Calculated properties

We ran HSE on a neutral Li interstitial in Mn3TeO8 (P2) (24-atom cell, from the pure elements) (remark: doubtful: it includes the strain energy of another functional's geometry) and found that its ΔE$_f$ is -2.83 eV.

We ran HSE on the point defect $\mathrm{N_{O}}$ (4-fold site) in güggenite (MgCu$_2$O$_3$) (1 out of 24) and found that its substitution energy is 3.66 eV.

We ran HSE on the (001) face of AuCuSeS$_3$ (P2$_1$/m) (22.9 Å thin film) and found that its average nearest-neighbor distance ⟨d$_{NN}$⟩ is 2.221 angstrom, its film thickness measured between the outermost atomic centers is 20.96 angstrom and its shortest interatomic distance is 2.059 angstrom.

When CuBC$_4$N$_4$ (P$\bar{4}$3m) is calculated with GW (G0W0 from r2SCAN), the threshold energy for strong absorption (10 per micrometer) is 5.144 eV, the R at 589 nm is 7.587 %, the optical constant n at 589 nm is 1.760, the optical extinction coefficient at a wavelength of 589 nm is 0.000, the optical constant n at 193 nm is 1.603 and the optical extinction coefficient at a wavelength of 193 nm is 0.941.

We ran MACE-MPA-0 (machine-learned potential) on Ni substituting for Cr in CrCuAl2 (P4/mmm) (1 in 8) and found that its substitution energy is -0.97 eV.

When monoclinic RbKSb2S4(100) surface (C2, monoclinic) (19.0 Å thick) is calculated with r2SCAN+D3(BJ), the VBM depth below vacuum is 4.86 eV.

We ran GGA-PBEsol on Ca$_2$CoNi$_3$As$_4$ (P$\bar{4}$m2) and found that its unit-cell parameter a is 4.051 angstrom and its cell parameter along the c axis is 9.617 angstrom.

When Mn (P6$_3$/mmc) is calculated with N12, the DOS near E$_F$ (about ±0.4 eV) is 1.420 states/eV per atom.

When the point defect $\mathrm{Li_{Al}}$ in hcp Al (P6$_3$/mmc) (with 4.17% lithium) is calculated with optPBE-vdW, the DOS near E$_F$ (about ±0.4 eV) is 0.438 states/eV per atom.

When a neutral Al-on-Cu antisite (next to 3 Al and 9 Cu) in Ag3Cu2Al3 (P3m1) (32-atom cell) is calculated with GGA-PBEsol, the DOS near E$_F$ (about ±0.4 eV) is 0.319 states/eV per atom.

We ran GGA-PBEsol on Zr substituting for La (4-fold site) in La3Rh2 (R-3) (1 in 18) and found that its substitution energy is 0.53 eV.

We ran GGA-PBEsol on the point defect $\mathrm{P_{C}}$ (site 1 of 6) in TiHf$_4$NbC$_6$ (P3m1) (1 out of 24) (remark: doubtful) and found that its substitution energy is 0.78 eV.

When a neutral Mo-on-Te antisite (site 4 of 4) in TiMo3Te8 (Pmm2) (24-atom cell) is calculated with r2SCAN+rVV10, the mean outward relaxation of the nearest neighbours around the defect is -0.154 angstrom and the maximum host-atom displacement is 0.179 angstrom.

We ran PBEsol+DMFT on the (110) face of LiNbOsSn (F$\bar{4}$3m) (6.7 Å thin film) and found that its computed E$_{gap}$ is 0.00 eV.

We ran DFT-LDA on a two-dimensional (2D) nanosheet of Sn$_2$PtS$_5$Se (remark: doubtful) and found that its VBM depth below vacuum is 6.38 eV.

When the point defect $\mathrm{V_{Pb}}^{0}$ (next to 3 S and 2 Te) in Pb$_6$S$_4$SeTe (Cm) (36-atom supercell) is calculated with r2SCAN+rVV10, the mean outward relaxation of the nearest neighbours around the defect is -0.216 angstrom and the maximum host-atom displacement is 0.783 angstrom.